- IGZO [P2/m], Au atom occupying a Ga lattice site, Ga and Zn ordered in rows, charge +1, spin 1/2, about Cs symmetry, nucleus: In with 6 O at 2.13 to 2.23 Å, 4.85 Å from the atom with the most spin, mean of 2 alike: DD-PBE0 on HSE06 geometries (remark: the sign means little, as η is near 1) CQ(¹¹⁵In) 160 MHz
- gas-phase dissociative ionization e⁻ + TaCl5(SMe2) → TaCl5 + Me2S⁺ + 2 e⁻: r²SCAN-D4//ωB97X-D3(BJ) (remark: not checked against measurements) thermodynamic threshold energy at 0 K 9.29 eV
- gaseous HfCl4(NMe3), name: tetrachloro(trimethylamine)hafnium: ωB97X-D3(BJ) largest ∠Cl–Hf–N 180 degrees
- reaction MoCl* + H* → Mo* + HCl* on hexagonal MoSi2(10-11): non-spin-polarized r²SCAN+rVV10//rev-vdW-DF2 in VASP (remark: the same calculation in rev-vdW-DF2 missed its lab check; these minima needn't be the lowest) forward barrier height from the neighboring reactant-side minimum to the saddle point 2.286 eV, activation energy for the back reaction from the local minimum just after the saddle point 0.012 eV
- OH-terminated m-HfO2(-111) (terminal OH: 2.3 nm⁻², bridging OH: 2.3 nm⁻²), Hf atom (in C3H9HfNO; bonded to N and O, and to 3 O of the surface) of the adsorbed product of the step (O)2Hf(NEtMe)2* + H2O → (O)2Hf(NEtMe)(OH)* + HNEtMe (earlier: Hf(NEtMe)4 binds at O-H and loses NEtMe as HNEtMe, then the grafted group loses NEtMe as HNEtMe to another O-H), surface coverage 0.76 nm⁻²: PBEsol ΔSCF on r²SCAN+rVV10 geometries (remark: its lab check passed, but had no case like this; the product may have lower forms; less sure for a transition metal in a compound) Hf 4f7/2 relative binding energy (substrate line set to zero) -0.48 eV
- compacted amorphous SiO2, one Xe atom: transition-state theory on r²SCAN on r²SCAN+rVV10 geometries (remark: not checked against measurements; the glass is a bond-switching model; uncertain by an order of magnitude or more; a real film may be far more permeable) log10 P (P in mol m⁻¹ s⁻¹ Pa⁻¹, dilute gas, 25 °C, median of 5 cells) -98.6, log10 P (P in mol m⁻¹ s⁻¹ Pa⁻¹, dilute gas, 200 °C, median of 5 cells) -67.6, log10 P (P in mol m⁻¹ s⁻¹ Pa⁻¹, dilute gas, 400 °C, median of 5 cells) -51.8, log10 P (P in mol m⁻¹ s⁻¹ Pa⁻¹, dilute gas, 900 °C, median of 5 cells) -35.9
- bixbyite indium sesquioxide [Ia-3], Li interstitial defect: hybrid DFT (HSE06) shortest Li–O bond length, q = +1 1.82 Å
- reaction Ir(C2H4)2Cp(g) + AlCl3(g) + 2 H2(g) → IrAl(s) + CpH(g) + 2 C2H4(g) + 3 HCl(g): optB88-vdW//rev-vdW-DF2 (remark: this method missed its lab check, putting depositions too far uphill) ZPE-uncorrected reaction energy (electronic energies only) 1.24 eV, free energy change of the reaction at 200 °C, 1 bar of each gas -0.30 eV, free energy change of the reaction at 300 °C, 1 bar of each gas -0.62 eV, free energy change of the reaction at 400 °C, 1 bar of each gas -0.93 eV
- fluorinated anatase TiO2(101), with 5.2 terminal F and 5.2 bridging F per nm², surface F atom (bonded to 2 Ti; 1.1 Å below the surface's top heavy atom; one of 6 alike): PBEsol ΔSCF on r²SCAN+rVV10 geometries (remark: its lab check passed, but had no case like this) fluorine 1s ionisation energy referred to the vacuum level and calibrated against one measured line 691.73 eV
- cubic yttrium(III) oxide [Ia-3], Al atom occupying an Y lattice site next to an Y-site vacancy, charge -3, C1 symmetry, atom: the defect's Al, with 4 O as neighbours: DFT (r2SCAN) single-atom spring constant k_max along the stiffest direction with all other atoms clamped 26.3 eV/Å², on-site IFC (intermediate axis, other atoms fixed) 20.0 eV/Å², lowest eigenvalue of the single-atom Hessian (all other atoms frozen) 15.1 eV/Å²
- TiN(001)/a-ZrO2/TiN(001) MIM structure with 5.2 added oxygen atoms per nm², model's only O atom bonded to three Zr and one Ti in the amorphous ZrO2 in a stack: PBEsol on r²SCAN geometries (remark: atoms' shifts narrowly missed their lab check; one small model of the interface; the shift's zero is unsure by a few tenths of an eV) initial-state O 1s binding-energy shift (relative to the mean line 3 to 5.5 Å from the metal in the amorphous ZrO2) 0.68 eV
- amorphous oxide with a metal composition of In:Ga:Zn = 4:2:3, O atom (of those within 4 Å) whose 1s level changes most at an O vacancy holding one H (charge -1; with two electrons trapped on metals): LAK ΔSCF on r²SCAN geometries (remark: not checked against measurements; a learned potential made the glass; without the cell's charged background, about 0.2 eV higher per unit of positive charge; most sites may ionize in a larger cell; some sites include a lasting rearrangement of the glass; most sites are probably less stable than at charge +1) mean O 1s binding energy of 15 sites minus that of all O atoms in the defect-free film -0.59 eV, lowest O 1s core-level shift among 15 sites, relative to the mean O 1s binding energy of the defect-free film -1.75 eV, ΔBE(O 1s) relative to the O mean in the defect-free film (max of 15 sites) 0.60 eV
- a-Si3N4 slab terminated by NH2 (4.3 nm⁻²) and NH (4.3 nm⁻²), reaction [C2H3O2]* + WCl5 → Cl* + [C2H3O2]WCl4 at a full inhibitor layer of acetic acid (bound by AcOH + NH2* → C2H3O2* + NH3; 4.3 per nm²), lateral cell area 1.16 nm², under 10 Pa of gas: transition-state theory on optB88-vdW//r²SCAN+rVV10 (remark: not checked against measurements; its edge-sharing tetrahedra may be unusually reactive; one patch of a glass that a learned potential made; the slab has a lower form; with estimated vibrations) kB T² d ln k/dT for the reaction from the adsorbed state at 400 °C 1.24 eV, log10 of the forward rate constant from the adsorbed state (s⁻¹) at 400 °C 4.0, log10 of the reaction probability per impingement at T = 400 °C -6.2
- aqueous cleavage of the Si-Si bond of SiH3-SiH3 (a cluster model of silicon) by HF2⁻ with NH4⁺, 3 extra explicit H2O, [preassociated etchant] = 1 M, associative mechanism: LC-ωPBE-D3(BJ)/SMD//B3LYP-D4 (remark: this method missed its lab check; the change with temperature is unreliable) log10 of the Eyring rate constant per bond (s⁻¹) at 80 °C and 1 M preassociated etchant -5.2
- reaction CH3C(CH2)C(CH3)CH3* → dmbd* + H* on Ru(10-15), dmbd: 2,3-dimethylbutadiene: rev-vdW-DF2 transition-state C–H bond length for the bond being broken 1.38 Å, ν_imag of the transition state (magnitude, slab frozen) 620 cm-1, net charge on the adsorbate at the saddle point (Bader partitioning) -0.33 e, zero-point energy contribution to the forward activation barrier -0.09 eV
- N occupying the oxygen site in amorphous 3:1:1 In-Ga-Zn oxide, average over sites: DFT (r2SCAN) (remark: a learned potential made the glass; not checked against measurements, and a related check on crystals missed; the RPA puts such levels lower in energy) transition level (+/-) below Ec 0.36 eV
- amorphous In-Ga oxide (In:Ga = 3:1), O atom (bonded to 2 In and 1 Ga; 3.42 Å from the defect) (the lower in shift of 2 such) at interstitial H (charge +1; as a hydroxyl; nearest metals In at 2.5 Å, In at 2.7 Å, In at 2.7 Å, Ga at 2.8 Å and Ga at 2.9 Å): DFT (r2SCAN) (remark: not checked against measurements; a learned potential made the glass; includes a lasting rearrangement of the glass; without the cell's charged background, about 0.2 eV higher per unit of positive charge; with the core hole its sign may differ) initial-state O 1s core-level binding energy shift relative to the O average in the defect-free film -0.01 eV, change in the atom's initial-state O 1s binding energy on introducing the defect 0.19 eV
- bond scission of adsorbed CH3C(CH)O that gives CH3C(C)O* and H* on rhodium (111): harmonic transition-state theory on r²SCAN+rVV10//rev-vdW-DF2 (remark: the same calculation in rev-vdW-DF2 missed its lab check on barriers; the slab's lower magnetic state isn't used) log10(kf/s⁻¹) at 200 °C 8.6, log10(kf/s⁻¹) at 300 °C 9.4, log10(kf/s⁻¹) at 400 °C 10.0, log10 of the reverse rate coefficient in s⁻¹ per surface site at 300 °C, for unit coverages of the reacting species 7.9
- 4H-silicon carbide, Ca atom occupying a Si lattice site, Si(k) site, total magnetization 2 μ_B (q = 0) and 1 μ_B (q = -1): DFT (r2SCAN) (remark: the spin is unsure) generalised configuration coordinate offset ΔQ between the 0 and -1 charge states 1.01 amu^½ Å, maximum ionic displacement between the 0 and -1 charge states 0.10 Å
- SiHCl2(ads) → SiCl2(ads) + H(ads) on Ti5Si3(0001) with mixed Si/Ti termination: rev-vdW-DF2 (remark: not checked against measurements; the program warned about an electronic state) reaction energy for separately adsorbed reactants and products -0.97 eV
- the reaction MeCpH* → (MeCp)* + H* on Ir(111), MeCpH: 1-methylcyclopentadiene: harmonic transition-state theory on r²SCAN+rVV10//rev-vdW-DF2 (remark: the same calculation in rev-vdW-DF2 missed its lab check on barriers) log10(kf/s⁻¹) at 200 °C 8.6, log10(kf/s⁻¹) at 300 °C 9.4, log10(kf/s⁻¹) at 400 °C 10.0, log10 of the reverse rate coefficient in s⁻¹ per surface site at 300 °C, for unit coverages of the reacting species 4.4, log10 of the reactive sticking probability at 300 °C 0.0
- isolated slab with 6 metal-atom layers built from bulk antipolar Pbca Hf0.5Zr0.5O2 in the (100) orientation, -3% equibiaxial strain, adsorbate-free, plane-by-plane Hf/Zr alternation, hkl relative to a 10.0 × 5.2 × 5.1 Å cell: one-shot HSE06 on r²SCAN+rVV10 orbitals and geometries (remark: not checked against measurements; it may have no barrier to the lower form; only metastable) surface energy σ (mean of both faces, relative to the equally strained crystal) 1.81 J m-2, ΔE vs. unstrained bulk m-phase (P21/c) 605.8 meV per cation
- gaseous Si2, name: disilicon: PBE0-D3(BJ)//ωB97X-D3(BJ) (remark: the singlet is spin-contaminated, so the true gap is probably about twice this) triplet-to-singlet electronic energy change 0.20 eV
- wurtzite gallium(III) nitride, Fe interstitial defect, charge +2, spin 2, about Cs symmetry, nucleus: Ga with 4 N at 1.84 to 2.20 Å and 1 Fe at 2.31 Å, 2.31 Å from the atom with the most spin: PBEsol on HSE06 geometries (remark: the isotropic part lacks core polarization) A_iso(⁶⁹Ga) -31.2 MHz, ⁶⁹Ga anisotropic hyperfine parameter b (A∥ = a + 2b) 0.22 MHz